Within r2SCAN meta-GGA, neutral antisite rhodium on the palladium sublattice (site 2 of 3) in tetragonal Pd3RhCa4 (No. 123) (32-atom cell) is found to have a DOS within ~0.4 eV of EF of 0.381 states/eV per atom.